Calculated properties

| Crystal | System | Method | Remark | Result |
|---|---|---|---|---|
| unsupported (010) nanosheet comprising 6 cationic layers of m-HfO2 (P21/c) | 2 O per face in a 26 Å² surface unit cell, each replaced with 2 F | r2SCAN+rVV10 | not checked against measurements | mean bond length in cation layer 1 (counted from the surface, mean of both faces) 2.078 Å; mean bond length in cation layer 2 (counted from the surface, mean of both faces) 2.125 Å; mean bond length in cation layer 3 (counted from the surface, mean of both faces) 2.124 Å |
| a free-standing (-101) film of 8 cation layers cut from monoclinic (P21/c) ZrO2 | 1×2 cell, bare | r2SCAN+rVV10 | not checked against measurements | mean bond length in cation layer 1 (counted from the surface, mean of both faces) 2.044 Å; mean bond length in cation layer 2 (counted from the surface, mean of both faces) 2.140 Å; mean bond length in cation layer 3 (counted from the surface, mean of both faces) 2.162 Å; mean bond length in cation layer 4 (counted from the surface, mean of both faces) 2.141 Å |